Relaxed structures from a DFT study of the reaction S (adatom) + Si (top layer) → S (top layer) + Si (adatom) (an adatom's exchange into the top layer) on clean Si0.5Ge0.5(001)-2×1, strained to the lattice of Si (−2.0%)

They can include metastable forms and reference structures, such as a clean host or a free molecule. Learned potentials proposed many of the starting structures, and made any amorphous part.

A slab (Ge55H32SSi57), relaxed in r2SCAN+rVV10 with the first 64 atoms held:
145
Lattice="15.3748 0 0 0 15.3748 0 0 0 25" pbc="T T F"
H 1.922 0.803 6.033
H 5.766 0.766 6
H 9.609 0.803 6.033
H 13.453 0.766 6
H 1.922 3.04 6.033
H 9.609 3.04 6.033
H 5.766 3.078 6
H 13.453 3.078 6
H 1.922 4.647 6.033
H 5.766 4.647 6.033
H 9.609 4.61 6
H 13.453 4.61 6
H 1.922 6.884 6.033
H 5.766 6.884 6.033
H 9.609 6.921 6
H 13.453 6.921 6
H 1.922 8.453 6
H 5.766 8.453 6
H 9.609 8.453 6
H 13.453 8.491 6.033
H 13.453 10.728 6.033
H 1.922 10.765 6
H 5.766 10.765 6
H 9.609 10.765 6
H 1.922 12.335 6.033
H 5.766 12.335 6.033
H 9.609 12.297 6
H 13.453 12.335 6.033
H 1.922 14.571 6.033
H 5.766 14.571 6.033
H 9.609 14.609 6
H 13.453 14.571 6.033
Si 1.922 1.922 7.018
Ge 5.766 1.922 7.018
Si 9.609 1.922 7.018
Ge 13.453 1.922 7.018
Si 1.922 5.766 7.018
Si 5.766 5.766 7.018
Ge 9.609 5.766 7.018
Ge 13.453 5.766 7.018
Ge 1.922 9.609 7.018
Ge 5.766 9.609 7.018
Ge 9.609 9.609 7.018
Si 13.453 9.609 7.018
Si 1.922 13.453 7.018
Si 5.766 13.453 7.018
Ge 9.609 13.453 7.018
Si 13.453 13.453 7.018
Si 0 1.922 8.424
Ge 3.844 1.922 8.424
Si 7.687 1.922 8.424
Ge 11.531 1.922 8.424
Ge 0 5.766 8.424
Si 3.844 5.766 8.424
Ge 7.687 5.766 8.424
Ge 11.531 5.766 8.424
Ge 0 9.609 8.424
Si 3.844 9.609 8.424
Si 7.687 9.609 8.424
Si 11.531 9.609 8.424
Ge 0 13.453 8.424
Ge 3.844 13.453 8.424
Si 7.687 13.453 8.424
Si 11.531 13.453 8.424
Si 7.669 0 9.791
Si 15.32 0.03 9.814
Ge 7.672 3.813 9.827
Si 11.605 3.842 9.825
Ge 15.333 3.814 9.841
Si 3.891 3.866 9.785
Ge 3.829 7.689 9.821
Si 15.341 7.687 9.828
Ge 3.876 11.505 9.832
Si 7.698 11.529 9.764
Si 11.562 11.532 9.775
Si 15.369 11.534 9.812
Ge 3.834 -0.001 9.873
Ge 7.677 7.715 9.858
Ge 11.529 7.719 9.855
Ge 11.547 15.343 9.861
Si 1.85 0.031 11.147
Ge 1.979 3.814 11.144
Ge 9.664 3.8 11.149
Si 1.869 7.718 11.143
Si 1.907 11.513 11.118
Si 9.621 11.525 11.07
Si 9.6 7.724 11.222
Si 9.56 15.348 11.157
Si 13.468 0.006 11.299
Ge 5.747 3.836 11.307
Si 13.447 3.826 11.304
Ge 5.742 7.701 11.34
Ge 13.468 7.713 11.33
Ge 5.836 11.533 11.283
Ge 13.473 11.547 11.266
Ge 5.791 15.368 11.319
Si 9.596 13.406 12.449
Si 1.925 1.897 12.527
Si 9.605 1.87 12.512
Ge 1.92 5.789 12.532
Si 1.906 9.631 12.469
Si 9.645 9.675 12.491
Ge 1.908 13.449 12.49
Ge 9.663 5.754 12.551
Si 13.443 1.92 12.685
Si 13.489 9.652 12.743
Si 13.499 13.48 12.702
Ge 5.722 1.921 12.815
Ge 13.488 5.731 12.783
Ge 5.741 5.758 12.803
Ge 5.741 9.637 12.809
Ge 5.795 13.434 12.813
Ge 0.04 1.859 14.044
Si 0.101 9.54 14.003
Si 3.671 9.715 14.04
Si 7.813 9.681 14.03
Ge 11.481 9.763 14.046
Ge 11.472 13.316 13.979
Ge 7.797 1.77 14.11
Si 3.691 2.004 14.086
Ge 11.475 2.062 14.06
Si 0.098 5.903 14.114
Si 3.744 13.282 14.076
Si 7.851 13.544 14.062
Si 0.05 13.563 14.066
Ge 3.754 5.641 14.217
Ge 11.483 5.642 14.175
Ge 7.767 5.777 14.159
Si 0.957 3.884 14.848
Si 2.798 7.705 14.816
Si 0.95 11.557 14.779
Si 8.797 11.598 14.863
Ge 2.857 15.317 14.883
Ge 10.551 15.36 14.853
Ge 8.8 3.78 15.026
Si 10.875 7.731 15.11
Si 8.574 7.778 15.118
Si 0.571 7.758 15.517
Si 8.27 15.296 15.606
Si 11.103 3.809 15.709
Ge 3.22 11.497 15.666
Ge 11.072 11.565 15.74
Ge 0.475 15.363 15.69
Ge 3.214 3.749 15.755
S 9.704 7.834 16.952

A slab (Ge55H32SSi57), relaxed in r2SCAN+rVV10 with the first 64 atoms held:
145
Lattice="15.3748 0 0 0 15.3748 0 0 0 25" pbc="T T F"
H 1.922 0.803 6.033
H 5.766 0.766 6
H 9.609 0.803 6.033
H 13.453 0.766 6
H 1.922 3.04 6.033
H 9.609 3.04 6.033
H 5.766 3.078 6
H 13.453 3.078 6
H 1.922 4.647 6.033
H 5.766 4.647 6.033
H 9.609 4.61 6
H 13.453 4.61 6
H 1.922 6.884 6.033
H 5.766 6.884 6.033
H 9.609 6.921 6
H 13.453 6.921 6
H 1.922 8.453 6
H 5.766 8.453 6
H 9.609 8.453 6
H 13.453 8.491 6.033
H 13.453 10.728 6.033
H 1.922 10.765 6
H 5.766 10.765 6
H 9.609 10.765 6
H 1.922 12.335 6.033
H 5.766 12.335 6.033
H 9.609 12.297 6
H 13.453 12.335 6.033
H 1.922 14.571 6.033
H 5.766 14.571 6.033
H 9.609 14.609 6
H 13.453 14.571 6.033
Si 1.922 1.922 7.018
Ge 5.766 1.922 7.018
Si 9.609 1.922 7.018
Ge 13.453 1.922 7.018
Si 1.922 5.766 7.018
Si 5.766 5.766 7.018
Ge 9.609 5.766 7.018
Ge 13.453 5.766 7.018
Ge 1.922 9.609 7.018
Ge 5.766 9.609 7.018
Ge 9.609 9.609 7.018
Si 13.453 9.609 7.018
Si 1.922 13.453 7.018
Si 5.766 13.453 7.018
Ge 9.609 13.453 7.018
Si 13.453 13.453 7.018
Si 0 1.922 8.424
Ge 3.844 1.922 8.424
Si 7.687 1.922 8.424
Ge 11.531 1.922 8.424
Ge 0 5.766 8.424
Si 3.844 5.766 8.424
Ge 7.687 5.766 8.424
Ge 11.531 5.766 8.424
Ge 0 9.609 8.424
Si 3.844 9.609 8.424
Si 7.687 9.609 8.424
Si 11.531 9.609 8.424
Ge 0 13.453 8.424
Ge 3.844 13.453 8.424
Si 7.687 13.453 8.424
Si 11.531 13.453 8.424
Si 7.687 0.003 9.779
Si 15.347 0.028 9.806
Ge 7.627 3.815 9.831
Si 11.561 3.841 9.827
Ge 15.293 3.814 9.841
Si 3.852 3.866 9.78
Si 0.021 7.688 9.829
Ge 3.863 7.69 9.826
Ge 3.841 11.503 9.833
Si 7.672 11.533 9.779
Si 11.529 11.533 9.771
Si 15.336 11.532 9.822
Ge 3.869 0 9.869
Ge 7.709 7.712 9.854
Ge 11.591 7.716 9.854
Ge 11.579 15.344 9.862
Si 1.885 0.027 11.129
Ge 1.934 3.814 11.135
Si 1.871 11.507 11.128
Si 9.599 11.537 11.087
Si 9.581 15.36 11.133
Ge 9.61 3.796 11.158
Si 1.919 7.714 11.166
Si 9.656 7.72 11.193
Si 13.512 0 11.3
Ge 5.692 3.839 11.31
Si 13.394 3.821 11.302
Ge 5.782 7.706 11.344
Ge 13.539 7.707 11.336
Ge 5.79 11.537 11.293
Ge 13.415 11.542 11.271
Ge 5.829 15.371 11.317
Si 9.572 13.442 12.445
Si 1.918 1.888 12.506
Si 9.585 1.86 12.515
Ge 1.889 5.767 12.53
Si 1.873 9.632 12.493
Si 9.606 9.656 12.476
Ge 1.889 13.46 12.48
Ge 9.635 5.768 12.555
Si 13.431 1.914 12.681
Si 13.478 13.475 12.71
Ge 5.706 1.921 12.812
Ge 13.509 5.72 12.787
Ge 5.802 5.761 12.805
Ge 5.802 9.638 12.823
Si 13.497 9.647 12.751
Ge 5.771 13.445 12.821
Ge 11.451 1.842 14.03
Ge 0.037 2.049 14.027
Ge 11.473 9.498 14.033
Si 0.096 9.733 14.03
Si 3.708 9.657 14.013
Si 0.038 13.288 14.048
Ge 11.443 13.624 13.983
Si 3.666 1.763 14.075
Ge 7.769 1.998 14.13
Si 0.122 5.633 14.126
Si 7.859 9.747 14.073
Si 7.832 13.309 14.055
Si 3.711 13.622 14.084
Ge 7.793 5.655 14.22
Ge 3.778 5.786 14.156
Ge 11.513 5.89 14.187
Si 8.73 7.727 14.843
Si 8.7 15.324 14.82
Ge 2.738 3.772 14.95
Si 10.569 3.861 14.867
Ge 2.736 11.625 14.893
Ge 10.546 11.562 14.864
Ge 0.907 15.328 14.893
Si 0.633 7.707 15.077
Si 2.942 7.766 15.124
Si 0.448 3.835 15.638
Si 10.936 7.751 15.615
Si 0.442 11.512 15.569
Si 8.255 11.54 15.594
Ge 3.282 0.001 15.722
Ge 10.977 0.013 15.696
Ge 8.317 3.79 15.813
S 1.788 7.806 16.935

A slab (Ge55H32SSi57), relaxed in r2SCAN+rVV10 with the first 64 atoms held:
145
Lattice="15.3748 0 0 0 15.3748 0 0 0 25" pbc="T T F"
H 1.922 0.803 6.033
H 5.766 0.766 6
H 9.609 0.803 6.033
H 13.453 0.766 6
H 1.922 3.04 6.033
H 9.609 3.04 6.033
H 5.766 3.078 6
H 13.453 3.078 6
H 1.922 4.647 6.033
H 5.766 4.647 6.033
H 9.609 4.61 6
H 13.453 4.61 6
H 1.922 6.884 6.033
H 5.766 6.884 6.033
H 9.609 6.921 6
H 13.453 6.921 6
H 1.922 8.453 6
H 5.766 8.453 6
H 9.609 8.453 6
H 13.453 8.491 6.033
H 13.453 10.728 6.033
H 1.922 10.765 6
H 5.766 10.765 6
H 9.609 10.765 6
H 1.922 12.335 6.033
H 5.766 12.335 6.033
H 9.609 12.297 6
H 13.453 12.335 6.033
H 1.922 14.571 6.033
H 5.766 14.571 6.033
H 9.609 14.609 6
H 13.453 14.571 6.033
Si 1.922 1.922 7.018
Ge 5.766 1.922 7.018
Si 9.609 1.922 7.018
Ge 13.453 1.922 7.018
Si 1.922 5.766 7.018
Si 5.766 5.766 7.018
Ge 9.609 5.766 7.018
Ge 13.453 5.766 7.018
Ge 1.922 9.609 7.018
Ge 5.766 9.609 7.018
Ge 9.609 9.609 7.018
Si 13.453 9.609 7.018
Si 1.922 13.453 7.018
Si 5.766 13.453 7.018
Ge 9.609 13.453 7.018
Si 13.453 13.453 7.018
Si 0 1.922 8.424
Ge 3.844 1.922 8.424
Si 7.687 1.922 8.424
Ge 11.531 1.922 8.424
Ge 0 5.766 8.424
Si 3.844 5.766 8.424
Ge 7.687 5.766 8.424
Ge 11.531 5.766 8.424
Ge 0 9.609 8.424
Si 3.844 9.609 8.424
Si 7.687 9.609 8.424
Si 11.531 9.609 8.424
Ge 0 13.453 8.424
Ge 3.844 13.453 8.424
Si 7.687 13.453 8.424
Si 11.531 13.453 8.424
Si 7.692 0.002 9.777
Si 15.343 0.028 9.807
Ge 7.625 3.817 9.836
Si 11.565 3.838 9.82
Ge 15.294 3.812 9.836
Si 3.849 3.869 9.785
Si 0.016 7.688 9.822
Ge 3.89 7.69 9.821
Ge 3.841 11.503 9.835
Si 7.667 11.531 9.783
Si 11.528 11.533 9.769
Si 15.341 11.535 9.818
Ge 3.871 0 9.867
Ge 7.714 7.712 9.859
Ge 11.564 7.716 9.859
Ge 11.578 15.343 9.864
Si 1.885 0.033 11.122
Ge 1.924 3.815 11.143
Ge 9.622 3.789 11.148
Si 1.93 7.722 11.128
Si 1.869 11.513 11.132
Si 9.6 11.527 11.086
Si 9.582 15.353 11.14
Si 9.644 7.708 11.23
Si 13.508 0.001 11.306
Si 13.4 3.809 11.294
Ge 5.684 3.852 11.32
Ge 13.524 7.709 11.319
Ge 5.782 11.526 11.303
Ge 13.422 11.553 11.26
Ge 5.834 15.371 11.311
Ge 5.799 7.705 11.362
Si 9.568 13.43 12.447
Si 1.922 1.888 12.51
Si 9.582 1.858 12.512
Ge 1.925 5.799 12.517
Si 1.91 9.619 12.474
Si 9.572 9.662 12.494
Ge 1.895 13.471 12.48
Ge 9.593 5.733 12.566
Si 13.431 1.915 12.691
Si 13.518 9.649 12.722
Si 13.479 13.472 12.717
Ge 5.708 1.92 12.802
Ge 13.529 5.721 12.758
Ge 5.784 5.763 12.836
Ge 5.771 13.448 12.813
Ge 5.774 9.639 12.852
Ge 11.442 1.834 14.035
Ge 0.043 2.042 14.027
Si 3.68 9.518 14.047
Ge 11.497 9.648 14
Si 0.111 9.712 14.011
Si 0.046 13.28 14.045
Ge 11.44 13.637 13.989
Si 3.675 1.784 14.071
Ge 7.764 2.008 14.129
Si 0.125 5.633 14.124
Si 7.839 9.769 14.089
Si 7.826 13.318 14.057
Si 3.719 13.617 14.081
Ge 7.794 5.639 14.218
Ge 11.534 5.75 14.162
Ge 3.757 5.947 14.18
Si 0.963 7.691 14.801
Ge 2.802 11.572 14.848
Si 8.697 15.333 14.815
Ge 2.818 3.845 14.915
Si 10.496 3.804 14.909
Ge 10.479 11.626 14.908
Ge 0.913 15.32 14.9
Si 10.701 7.733 15.114
Si 8.402 7.752 15.13
Si 0.504 11.495 15.537
Si 0.518 3.832 15.611
Si 3.158 7.802 15.605
Si 8.195 11.557 15.622
Ge 3.29 0.008 15.718
Ge 10.972 0.017 15.7
Ge 8.251 3.786 15.851
S 9.609 7.82 16.96

A slab (Ge55H32SSi57), relaxed in r2SCAN+rVV10 with the first 64 atoms held:
145
Lattice="15.3748 0 0 0 15.3748 0 0 0 25" pbc="T T F"
H 1.922 0.803 6.033
H 5.766 0.766 6
H 9.609 0.803 6.033
H 13.453 0.766 6
H 1.922 3.04 6.033
H 9.609 3.04 6.033
H 5.766 3.078 6
H 13.453 3.078 6
H 1.922 4.647 6.033
H 5.766 4.647 6.033
H 9.609 4.61 6
H 13.453 4.61 6
H 1.922 6.884 6.033
H 5.766 6.884 6.033
H 9.609 6.921 6
H 13.453 6.921 6
H 1.922 8.453 6
H 5.766 8.453 6
H 9.609 8.453 6
H 13.453 8.491 6.033
H 13.453 10.728 6.033
H 1.922 10.765 6
H 5.766 10.765 6
H 9.609 10.765 6
H 1.922 12.335 6.033
H 5.766 12.335 6.033
H 9.609 12.297 6
H 13.453 12.335 6.033
H 1.922 14.571 6.033
H 5.766 14.571 6.033
H 9.609 14.609 6
H 13.453 14.571 6.033
Si 1.922 1.922 7.018
Ge 5.766 1.922 7.018
Si 9.609 1.922 7.018
Ge 13.453 1.922 7.018
Si 1.922 5.766 7.018
Si 5.766 5.766 7.018
Ge 9.609 5.766 7.018
Ge 13.453 5.766 7.018
Ge 1.922 9.609 7.018
Ge 5.766 9.609 7.018
Ge 9.609 9.609 7.018
Si 13.453 9.609 7.018
Si 1.922 13.453 7.018
Si 5.766 13.453 7.018
Ge 9.609 13.453 7.018
Si 13.453 13.453 7.018
Si 0 1.922 8.424
Ge 3.844 1.922 8.424
Si 7.687 1.922 8.424
Ge 11.531 1.922 8.424
Ge 0 5.766 8.424
Si 3.844 5.766 8.424
Ge 7.687 5.766 8.424
Ge 11.531 5.766 8.424
Ge 0 9.609 8.424
Si 3.844 9.609 8.424
Si 7.687 9.609 8.424
Si 11.531 9.609 8.424
Ge 0 13.453 8.424
Ge 3.844 13.453 8.424
Si 7.687 13.453 8.424
Si 11.531 13.453 8.424
Si 15.323 0.026 9.809
Ge 7.683 3.819 9.847
Si 11.588 3.844 9.836
Ge 15.332 3.815 9.848
Si 3.903 3.868 9.795
Ge 3.826 7.69 9.815
Ge 7.654 7.715 9.847
Ge 11.536 7.723 9.837
Si 15.348 7.687 9.819
Ge 3.883 11.501 9.838
Si 7.698 11.529 9.771
Si 11.56 11.532 9.778
Si 15.367 11.532 9.817
Si 7.666 15.373 9.785
Ge 11.551 15.341 9.852
Ge 3.829 15.372 9.866
Si 1.849 0.028 11.146
Ge 1.982 3.814 11.145
Si 1.868 7.718 11.14
Si 1.909 11.509 11.12
Si 9.623 11.543 11.081
Si 9.564 15.36 11.136
Ge 9.668 3.82 11.206
Si 9.596 7.746 11.169
Ge 5.757 3.844 11.336
Si 13.432 3.82 11.306
Ge 5.723 7.699 11.34
Ge 13.473 7.717 11.305
Ge 5.842 11.514 11.301
Ge 13.467 11.542 11.277
Ge 5.781 15.36 11.304
Si 13.47 15.367 11.288
Si 9.585 13.433 12.448
Si 1.92 1.894 12.525
Si 9.572 1.853 12.525
Ge 1.916 5.79 12.533
Si 1.902 9.627 12.471
Si 9.597 9.67 12.469
Ge 1.904 13.447 12.491
Ge 9.596 5.834 12.559
Si 13.455 1.902 12.67
Si 13.485 9.629 12.741
Si 13.492 13.478 12.71
Ge 5.715 1.895 12.81
Ge 13.501 5.749 12.76
Ge 5.757 5.781 12.832
Ge 5.763 9.615 12.835
Ge 5.785 13.433 12.805
Ge 0.039 1.853 14.043
Ge 11.482 1.898 14.03
Si 0.095 9.534 14.006
Si 3.671 9.697 14.039
Ge 11.455 9.714 14.022
Ge 11.46 13.288 13.984
Ge 7.779 1.713 14.108
Si 3.686 1.994 14.081
Si 0.096 5.907 14.118
Si 7.834 9.529 14.07
Si 3.74 13.274 14.076
Si 7.836 13.528 14.055
Si 0.047 13.561 14.067
Ge 3.753 5.637 14.221
Ge 11.512 5.78 14.178
Ge 7.786 5.966 14.184
Si 0.948 3.881 14.845
Si 2.786 7.693 14.824
Si 8.728 11.53 14.803
Si 0.944 11.553 14.778
Si 10.473 7.753 14.864
Ge 2.853 15.309 14.884
Ge 10.478 15.276 14.909
Si 10.666 3.811 15.143
Ge 8.301 3.82 15.213
Si 0.558 7.757 15.53
Si 8.281 7.817 15.666
Ge 3.215 11.484 15.661
Ge 11.003 11.52 15.696
Si 8.199 15.262 15.654
Ge 0.472 15.359 15.693
Ge 3.206 3.741 15.751
S 9.713 3.743 17.044

A slab (Ge55H32SSi57), relaxed in r2SCAN+rVV10 with the first 64 atoms held:
145
Lattice="15.3748 0 0 0 15.3748 0 0 0 25" pbc="T T F"
H 1.922 0.803 6.033
H 5.766 0.766 6
H 9.609 0.803 6.033
H 13.453 0.766 6
H 1.922 3.04 6.033
H 9.609 3.04 6.033
H 5.766 3.078 6
H 13.453 3.078 6
H 1.922 4.647 6.033
H 5.766 4.647 6.033
H 9.609 4.61 6
H 13.453 4.61 6
H 1.922 6.884 6.033
H 5.766 6.884 6.033
H 9.609 6.921 6
H 13.453 6.921 6
H 1.922 8.453 6
H 5.766 8.453 6
H 9.609 8.453 6
H 13.453 8.491 6.033
H 13.453 10.728 6.033
H 1.922 10.765 6
H 5.766 10.765 6
H 9.609 10.765 6
H 1.922 12.335 6.033
H 5.766 12.335 6.033
H 9.609 12.297 6
H 13.453 12.335 6.033
H 1.922 14.571 6.033
H 5.766 14.571 6.033
H 9.609 14.609 6
H 13.453 14.571 6.033
Si 1.922 1.922 7.018
Ge 5.766 1.922 7.018
Si 9.609 1.922 7.018
Ge 13.453 1.922 7.018
Si 1.922 5.766 7.018
Si 5.766 5.766 7.018
Ge 9.609 5.766 7.018
Ge 13.453 5.766 7.018
Ge 1.922 9.609 7.018
Ge 5.766 9.609 7.018
Ge 9.609 9.609 7.018
Si 13.453 9.609 7.018
Si 1.922 13.453 7.018
Si 5.766 13.453 7.018
Ge 9.609 13.453 7.018
Si 13.453 13.453 7.018
Si 0 1.922 8.424
Ge 3.844 1.922 8.424
Si 7.687 1.922 8.424
Ge 11.531 1.922 8.424
Ge 0 5.766 8.424
Si 3.844 5.766 8.424
Ge 7.687 5.766 8.424
Ge 11.531 5.766 8.424
Ge 0 9.609 8.424
Si 3.844 9.609 8.424
Si 7.687 9.609 8.424
Si 11.531 9.609 8.424
Ge 0 13.453 8.424
Ge 3.844 13.453 8.424
Si 7.687 13.453 8.424
Si 11.531 13.453 8.424
Si 15.329 0.018 9.799
Ge 7.637 3.835 9.818
Si 11.594 3.841 9.823
Ge 15.343 3.826 9.829
Si 3.882 3.871 9.783
Ge 3.848 7.687 9.828
Si 15.342 7.681 9.834
Ge 3.88 11.498 9.83
Si 7.724 11.54 9.793
Si 11.56 11.54 9.791
Si 15.364 11.534 9.822
Si 7.645 15.356 9.762
Ge 7.692 7.704 9.879
Ge 11.531 7.719 9.864
Ge 11.553 15.342 9.85
Ge 3.822 15.373 9.867
Si 1.845 0.03 11.149
Ge 1.975 3.814 11.148
Ge 9.629 3.889 11.123
Si 1.878 7.717 11.138
Si 1.911 11.505 11.119
Si 9.649 11.573 11.146
Si 9.536 15.333 11.094
Ge 5.721 3.869 11.312
Si 13.457 3.858 11.27
Si 9.622 7.707 11.264
Ge 13.465 7.691 11.342
Ge 5.84 11.49 11.286
Ge 13.465 11.541 11.294
Ge 5.783 15.369 11.297
Si 13.485 15.352 11.274
Ge 5.754 7.671 11.366
Si 9.444 1.886 12.336
Si 1.887 1.896 12.532
Ge 1.927 5.793 12.533
Si 1.918 9.624 12.471
Si 9.636 9.677 12.521
Ge 1.92 13.445 12.484
Si 9.689 13.51 12.546
Si 13.499 1.931 12.57
Ge 9.655 5.759 12.672
Si 13.51 13.48 12.737
Ge 5.672 1.921 12.769
Ge 13.455 5.716 12.825
Ge 5.78 9.607 12.842
Si 13.498 9.623 12.755
Ge 5.748 13.421 12.762
Ge 5.821 5.753 12.872
Ge 11.391 1.962 13.584
Si 0.114 9.525 14.011
Si 3.688 9.686 14.04
Si 7.79 13.397 14.022
Ge 0.002 1.856 14.059
Si 3.665 1.997 14.072
Ge 7.715 2.094 14.079
Si 0.101 5.898 14.105
Si 7.845 9.514 14.101
Ge 11.489 9.666 14.068
Si 3.74 13.266 14.083
Ge 11.546 13.373 14.148
Si 0.076 13.554 14.065
Ge 3.776 5.623 14.21
Ge 7.843 5.7 14.271
Ge 11.537 5.53 14.396
Si 8.6 0.04 14.766
Si 0.946 3.877 14.846
Si 2.808 7.677 14.821
Si 0.964 11.543 14.783
Si 8.817 11.48 14.845
Si 10.551 7.634 14.894
Ge 2.856 15.308 14.88
Ge 10.99 0.231 15.19
Si 10.661 3.383 15.332
Si 0.579 7.742 15.521
Si 8.339 7.716 15.547
Ge 3.204 3.738 15.747
Ge 3.234 11.472 15.666
Ge 0.472 15.354 15.694
Ge 8.252 3.781 15.833
Ge 11.068 11.501 15.753
S 11.334 1.868 16.828

A slab (Ge55H32SSi57), relaxed in r2SCAN+rVV10 with the first 64 atoms held:
145
Lattice="15.3748 0 0 0 15.3748 0 0 0 25" pbc="T T F"
H 1.922 0.803 6.033
H 5.766 0.766 6
H 9.609 0.803 6.033
H 13.453 0.766 6
H 1.922 3.04 6.033
H 9.609 3.04 6.033
H 5.766 3.078 6
H 13.453 3.078 6
H 1.922 4.647 6.033
H 5.766 4.647 6.033
H 9.609 4.61 6
H 13.453 4.61 6
H 1.922 6.884 6.033
H 5.766 6.884 6.033
H 9.609 6.921 6
H 13.453 6.921 6
H 1.922 8.453 6
H 5.766 8.453 6
H 9.609 8.453 6
H 13.453 8.491 6.033
H 13.453 10.728 6.033
H 1.922 10.765 6
H 5.766 10.765 6
H 9.609 10.765 6
H 1.922 12.335 6.033
H 5.766 12.335 6.033
H 9.609 12.297 6
H 13.453 12.335 6.033
H 1.922 14.571 6.033
H 5.766 14.571 6.033
H 9.609 14.609 6
H 13.453 14.571 6.033
Si 1.922 1.922 7.018
Ge 5.766 1.922 7.018
Si 9.609 1.922 7.018
Ge 13.453 1.922 7.018
Si 1.922 5.766 7.018
Si 5.766 5.766 7.018
Ge 9.609 5.766 7.018
Ge 13.453 5.766 7.018
Ge 1.922 9.609 7.018
Ge 5.766 9.609 7.018
Ge 9.609 9.609 7.018
Si 13.453 9.609 7.018
Si 1.922 13.453 7.018
Si 5.766 13.453 7.018
Ge 9.609 13.453 7.018
Si 13.453 13.453 7.018
Si 0 1.922 8.424
Ge 3.844 1.922 8.424
Si 7.687 1.922 8.424
Ge 11.531 1.922 8.424
Ge 0 5.766 8.424
Si 3.844 5.766 8.424
Ge 7.687 5.766 8.424
Ge 11.531 5.766 8.424
Ge 0 9.609 8.424
Si 3.844 9.609 8.424
Si 7.687 9.609 8.424
Si 11.531 9.609 8.424
Ge 0 13.453 8.424
Ge 3.844 13.453 8.424
Si 7.687 13.453 8.424
Si 11.531 13.453 8.424
Si 7.702 0.011 9.819
Si 15.318 0.033 9.825
Ge 7.628 3.799 9.816
Ge 15.34 3.802 9.828
Si 3.88 3.863 9.783
Si 11.585 3.851 9.829
Ge 3.819 7.687 9.815
Ge 7.625 7.735 9.818
Ge 11.539 7.72 9.837
Si 15.357 7.698 9.807
Ge 3.881 11.504 9.83
Si 7.728 11.516 9.794
Si 11.564 11.524 9.791
Si 15.361 11.53 9.825
Ge 3.855 0 9.882
Ge 11.55 15.345 9.875
Si 1.86 0.028 11.144
Ge 9.614 3.741 11.128
Ge 1.972 3.811 11.147
Si 1.865 7.715 11.144
Si 9.561 7.79 11.116
Si 1.911 11.514 11.117
Si 9.655 11.508 11.144
Si 9.595 0.023 11.224
Ge 5.815 0.007 11.338
Si 13.462 0.019 11.327
Ge 5.716 3.806 11.315
Si 13.454 3.782 11.269
Ge 5.723 7.686 11.334
Ge 13.494 7.744 11.288
Ge 5.841 11.534 11.285
Ge 13.463 11.54 11.302
Ge 9.421 5.813 12.334
Si 1.94 1.891 12.525
Ge 1.884 5.787 12.54
Si 1.916 9.63 12.462
Ge 1.918 13.447 12.494
Si 9.62 13.423 12.484
Si 9.635 1.92 12.646
Ge 13.569 5.725 12.642
Si 9.715 9.593 12.573
Si 13.411 1.936 12.737
Si 13.501 13.486 12.725
Ge 5.709 5.743 12.787
Ge 5.726 9.623 12.791
Si 13.491 9.626 12.783
Ge 5.807 13.431 12.818
Ge 5.787 1.914 12.867
Ge 11.398 5.759 13.617
Ge 0.051 1.863 14.026
Si 0.123 9.545 13.999
Si 7.79 9.612 14.025
Si 3.671 9.704 14.043
Ge 11.481 13.359 14.019
Si 3.712 1.997 14.077
Si 0.063 5.904 14.137
Si 3.755 13.279 14.08
Si 7.86 13.509 14.081
Si 0.061 13.574 14.075
Ge 7.854 1.944 14.215
Ge 7.7 5.548 14.171
Ge 3.734 5.624 14.212
Ge 11.54 9.601 14.223
Ge 11.519 2.173 14.272
Si 0.946 3.885 14.848
Si 8.618 7.602 14.785
Si 2.792 7.69 14.812
Si 8.822 11.532 14.837
Si 0.96 11.568 14.784
Ge 10.541 0.038 14.929
Ge 2.869 15.318 14.884
Si 10.947 7.403 15.203
Si 10.645 4.308 15.31
Si 0.565 7.767 15.523
Si 8.262 15.318 15.568
Ge 0.487 0.004 15.689
Ge 3.231 11.492 15.667
Ge 11.068 11.552 15.735
Ge 3.206 3.736 15.752
Ge 8.263 3.812 15.851
S 11.265 5.911 16.811
